First-principles data

Crystal  Method  Remark  ΔV$_T$ [V]  Increase in stack thickness [Å]  Relative energy per cation (crystalline oxide = 0) [eV]
amorphous SiO$_2$/HfO$_2$ interface modified by an oxide layer of 75 at.% Nb and 25 at.% Al on a cation basis  r²SCAN  a learned potential made the glass  -0.023  3.06  0.061
amorphous SiO2/HfO2 with an oxide layer of 75% Ti and 25% Yb  r²SCAN  a learned potential made the glass  -0.087  2.46  0.097
amorphous SiO$_2$/HfO$_2$ interface modified by an oxide layer of 75 at.% Bi and 25 at.% B on a cation basis  r²SCAN  a learned potential made the glass  -0.734  2.88  -0.314
amorphous SiO2/HfO2 with an oxide layer of V  r²SCAN  a learned potential made the glass  -0.254  3.67  -0.210
amorphous SiO$_2$/HfO$_2$ interface modified by an oxide layer of 50 at.% Tc and 50 at.% Zr on a cation basis  r²SCAN  a learned potential made the glass  -0.259  4.34  0.161
a-SiO$_2$/TiO_x/a-HfO$_2$  r²SCAN  a learned potential made the glass  -0.029  2.49  0.150
amorphous SiO$_2$/HfO$_2$ interface modified by an oxide layer of 75 at.% Lu and 25 at.% Be on a cation basis  r²SCAN  a learned potential made the glass  -0.246  2.12  0.248
amorphous SiO$_2$/HfO$_2$ interface modified by an oxide layer of 50 at.% Ga and 50 at.% Zr on a cation basis  r²SCAN  a learned potential made the glass  0.006  2.36  0.390
amorphous SiO2/HfO2 with an oxide layer of 75% Ho and 25% Y  r²SCAN  a learned potential made the glass  -0.288  2.50  -0.073
amorphous SiO2/HfO2 with an oxide layer of 75% Mo and 25% Ba  r²SCAN  a learned potential made the glass  -0.727  4.16  -0.827
amorphous SiO$_2$/HfO$_2$ interface modified by an oxide layer of 75 at.% Ti and 25 at.% Dy on a cation basis  r²SCAN  a learned potential made the glass  -0.011  2.48  0.060